[r2SCAN+rVV10] ordered GaSe0.5S0.5 (space group #6), sheet, 1 monolayer (remark: doubtful): conduction-band effective mass = 0.45 m_0
[HSE06] ordered PdGe0.5Si0.5(110) surface (space group #99), 14.5 Å thick film: near-Fermi-level density of states (DOS, window half-width ≈ 0.2 eV) = 0.189 states/eV per atom
[HSE06] MgHgSeTe (space group Pmm2), neutral Te-on-Se antisite, 32-atom cell, from the pure elements (remark: doubtful: it includes the strain energy of another functional's geometry): formation energy E_f = 0.39 eV
[LDA] Pb2SeTe (space group P4/nmm), (101) surface, 8.4 Å film: valence band maximum below the vacuum level = 4.46 eV
[LDA] Br2GeN6Pb (space group #6): conduction-band effective mass = 0.54 m_0
[PBEsol] intermetallic Ca2PdAl3(10-10) surface (space group #194), 4.8 Å thick film: near-Fermi-level density of states (DOS, window half-width ≈ 0.2 eV) = 0.949 states/eV per atom
[PBEsol] strontium plutonium oxide SrPuO4 (space group #166), neutral Pu-on-Sr antisite, 24 atoms/cell: mean outward displacement of first-shell atoms from the defect site = -0.220 Å, largest displacement magnitude among host-lattice atoms = 0.237 Å
[PBEsol] calcium cobalt copper nitride Ca2CoCuN2 (space group #47), neutral Cu-on-Ca antisite, 24 atoms/cell: near-Fermi-level density of states (DOS, window half-width ≈ 0.4 eV) = 0.621 states/eV per atom, net μ_spin per cell = 0.000 μB, largest local magnetic moment (spin contribution) = 0.892 μB